CdHgZnTe3 [P3m1], mercury-site indium, under -2.4% of biaxial strain in the (0001) plane (on the ordered crystal's own axes), 1 in 4; DFT (PBEsol); energy of substitution 0.3 eV
Hf3ZrO8 [I-42m], neutral vacancy on the oxygen sublattice (site 1 of 2), 24-atom cell; r2SCAN meta-GGA; average nearest-neighbor outward relaxation at the defect site -0.049 Å; largest host-atom relaxation distance 0.114 Å
FeSbAs(100) surface [Pmn21], 6.0 Å film; DFT (PBE) (remark: doubtful); surface energy σ 1.1 J/m2
WMoGeSi3 [P4mm], neutral tungsten antisite on the molybdenum site, 24-atom cell; WC; near-Fermi-level density of states (DOS, window half-width ≈ 0.4 eV) 0.159 states/eV per atom
indium arsenide (InAs) [P3m1], neutral hydrogen interstitial, 36-atom cell, from the pure elements; SevenNet-l3i5+D3(BJ) (machine-learned potential); formation energy 1.1 eV
Hf2TiVO8 [P-1]; AM05; magnetic moment 0.1 Bohr magnetons per atom
Al4PAs3 [Amm2], Sn substituting for As (site 2 of 2), 1 in 12; SevenNet-0 (machine-learned potential); energy of substitution 1.6 eV
CdZn3Te4 [Pm]; DFT (PBEsol) (remark: doubtful); static dielectric constant ε0 11
SrCdF4 [R-3m]; PET-MAD-S 1.6 (machine-learned potential); Voigt–Reuss–Hill shear modulus 30.85 GPa; VRH Young's modulus 83.14 GPa; elastic tensor component C11 126.1 GPa; elastic tensor component C12 72.55 GPa; elastic tensor component C13 71.71 GPa; elastic tensor component C33 134.2 GPa
NbWSe3Te [P3m1], Sb substituting for Se (site 3 of 3), 1 in 12; PBE+D3(BJ); lattice parameter a 3.410 Å; c-axis lattice parameter 12.86 Å; doped-site bond distance d_avg, averaged over the 3 nearest neighbours 2.747 Å; ΔV/V (per-atom volumes) 0.107 %
Ca2Mg4AsBi3 [P3m1]; r2SCAN meta-GGA; formation enthalpy -0.8 eV/atom
GaAlO3 [R32], neutral aluminum antisite on the gallium site, 40-atom cell, from the pure elements; r2SCAN meta-GGA; formation energy -3.1 eV
Hf2ZrTiN4(010) surface [C2/m], 6.3 Å film; r2SCAN meta-GGA; near-Fermi-level density of states (DOS, window half-width ≈ 0.2 eV) 0.497 states/eV per atom
D022 vanadium trialuminide [I4/mmm]; vdW-DF; near-Fermi-level density of states (DOS, window half-width ≈ 0.4 eV) 0.249 states/eV per atom
MAX-phase Ti2AlN, aluminum-site zinc, 1 in 8; DFT (PBEsol); energy of substitution 0.6 eV
In2Ga3Sb5 [P1], neutral vacancy on the indium sublattice (site 1 of 2), 30-atom cell, from the pure elements; PET-OMat-S (machine-learned potential); formation energy 1.8 eV
Na4Mg4Sb3P [Cm]; DFT (PBE); computed width of the largest electronic gap close to EF 0.495 eV; computed gap between the highest occupied and lowest unoccupied levels 0.495 eV
NaInTe2(101) surface [I4/mcm], 5.4 Å film; PBE0@PBE; computed energy band gap 2.4 eV
MgGeCS [Pmm2]; DFT (PBEsol); average volume per atom 17 Å³/atom
Ga3As2Sb [Cc]; MACE-MPA-0+D3(BJ) (machine-learned potential); average volume per atom 25 Å³/atom
In4GaP5 [R3m]; HSE06 hybrid DFT; computed energy band gap 1.1 eV [experiment: Ga0.2In0.8P (alloy, F-43m): band gap 1.54 eV (single crystal, 300 K, direct, absorption)]
AuAl [P21/m]; PBE+D3(BJ) (remark: doubtful: it includes the strain energy of another functional's geometry); formation enthalpy -0.4 eV/atom [experiment: AuAl (phase not stated): formation enthalpy -18.5 kcal/mol, or -0.401 eV/atom (298 K)]
MoWS2Te2 [P-6m2], under -0.75% of biaxial strain in the (0001) plane (on the ordered crystal's own axes); DFT-LDA; computed gap between the highest occupied and lowest unoccupied levels 0.000 eV
YCI [C2/m]; DFT-LDA; near-Fermi-level density of states (DOS, window half-width ≈ 0.2 eV) 0.260 states/eV per atom